First-principles data

With r2SCAN+rVV10, we obtain for cubic BiTlRb2F6 (space group Fm-3m) a magnetization M of 0.00 μB/atom.
With r2SCAN+D4, we obtain for monoclinic SbS3F5 (space group C2) a mean atomic volume of 19.4 A^3/atom.
With r²SCAN, we obtain for cubic Pd4Ca3Ge4 (space group I-43m) a mean atomic volume of 20.7 A^3/atom.
Calculations on LuTi3H8 (space group Pm-3m) with isotropic Eliashberg theory in PBEsol yield a superconducting transition temperature from isotropic Eliashberg theory of 0.0 K.
With GGA-PBE, we obtain for hexagonal GaTlCa (space group P63mc) a density of 6.79 g/cm^3, a formation energy ΔE_cp relative to the most competing phases of 52 meV/atom, a cohesive energy E_c of 2.54 eV per atom and a density of states at the Fermi level of 0.22 per eV per atom.
With GGA-PBEsol, we obtain for tetragonal SnZrTe (space group P4/nmm) a ratio of the largest to the smallest principal resistivity of 7.72, an intrinsic (phonon-limited) resistivity along the easy transport direction at 300 K of 21.72 μΩ cm and a line resistivity at 8 nm linewidth and 300 K (square cross-section) of 64.1 μΩ cm.
Calculations on Cs3AuO (space group P63/mmc) with r²SCAN yield a magnetization M of 0.00 μB/atom.
With r²SCAN, we obtain for tetragonal GaZn4PS4 (space group I-4) a mean atomic volume of 19.9 A^3/atom.
Calculations on Y2Zr2MoH6 (space group I4/mmm) with GGA-PBEsol yield an E_f of -0.56 eV per atom.
With r²SCAN, we obtain for tetragonal InCuPt2 (space group P4/mmm) an intrinsic (phonon-limited) resistivity along the easy transport direction at 300 K of 5.39 μΩ cm, a ratio of the largest to the smallest principal resistivity of 1.68, an electrical resistivity due to phonon scattering at 77 K, calculated with Ziman's formula and the r2SCAN functional of 1.47 μΩ cm, a temperature coefficient of the phonon-limited resistivity at 300 K in r2SCAN of 0.35 % per K, an electron transport lifetime τ_tr at 300 K (Drude model, r2SCAN) of 24.4 fs and a plasma energy ħω_p (r2SCAN) of 5.21 eV.
Calculations on HfBr2Cl2 (space group P2/c) with r2SCAN+rVV10 (remark: without LO-TO splitting) yield a top zone-centre optical mode of 300 cm⁻¹.
With r2SCAN, for the best-conducting or the mean polarisation, we obtain for Na2Sr2Hg (space group I4/mmm) a ħω_p of the lowest plasmon (most conductive polarisation or polarisation average) of 4.37 eV.
With r²SCAN, we obtain for tetragonal PdNaH (space group P4/mmm) a mean atomic volume of 12.4 A^3/atom.
With r2SCAN+rVV10, we obtain for trigonal Pt2SrKP2 (space group P-3m1) a density of 7.07 g/cm^3, a formation energy ΔE_cp relative to the most competing phases of 87 meV/atom, a cohesive energy E_c of 4.60 eV per atom and a density of states at the Fermi level of 0.68 per eV per atom.
With GGA-PBEsol, we obtain for rhombohedral Pt4Sr4SiP3 (space group R3) a line resistivity at 8 nm linewidth and 300 K (square cross-section) of 217.2 μΩ cm.
Calculations on orthorhombic Tl3IBr2 (space group Cmcm) with r2SCAN+rVV10 yield a mean atomic volume of 34.7 A^3/atom.
With r²SCAN, we obtain for Rb2BeSiO4 (space group Cmc21) a mean atomic volume of 14.8 A^3/atom.
Calculations on BaSr2GaS4Cl (space group I4/mcm) with r2SCAN+rVV10 yield a highest zone-centre vibrational wavenumber excluding the longitudinal-optical (LO) shift of 384 cm⁻¹, a position of the strongest Raman peak between 120 and 400 cm⁻¹ of 378 cm⁻¹, a differential Raman cross-section per unit volume of the most intense peak between 120 and 400 cm⁻¹ of 178.8 10⁻⁹ per cm and steradian, a differential Raman cross-section per unit volume summed over all non-LO lines between 120 and 400 cm⁻¹ of 413.4 10⁻⁹ per cm and steradian and a peak area of the strongest Raman mode in the 120–400 cm⁻¹ region normalized to the area of the entire spectrum of 39 %.
Calculations on cubic TlLi2Ge (space group Fm-3m) with r²SCAN yield a width of the spectral range with hyperbolic behavior of 0.00 eV, a C* value in CIELAB colour space of 1, a lightness L* of 94, a color coordinate a* of 0.00, a b* value of 1 and a lowest principal plasma energy of 7.79 eV.
With HSE, we obtain for tetragonal ZnLa2O4 (space group I4/mmm) a theoretical VBM–CBM gap of 2.13 eV.
With r2SCAN+D4, we obtain for orthorhombic Ga4P3SCl (space group Pnma) a smallest energy separation to the next band among states near the valence band maximum of 0.00 eV, an effective hole mass m_h* along the direction of smallest mass of 0.14 m0, an energy separation between the highest and second-highest valence bands at the VBM k-point of 0.00 eV, an average in-plane hole effective mass of 0.22 m0, an absolute CBM offset between spin channels of 0.00 eV and an abs(E_v↑ − E_v↓) of 0.00 eV.
Calculations on tetragonal CuCaSbAs (space group P4/nmm) with r2SCAN+rVV10 yield a theoretical VBM–CBM gap of 0.00 eV.
With r²SCAN, we obtain for tetragonal ordered Ca2Mg0.5Hg2.5 (space group P4/mmm) a magnetization M of 0.00 μB/atom.
Calculations on orthorhombic ZrInCl4F (space group Pmmn) with r2SCAN+rVV10 yield a mean atomic volume of 25.1 A^3/atom.